{"formula": "monoclinic HfO2", "sg": "P21/c", "case": "As(Hf), charge state +1", "xc": "r²SCAN", "d(As–O) for the 7th nearest O atom [angstrom]": 2.89, "bond-stretching force constant k between As and its 7th closest O atom [eV/Å²]": -1.6}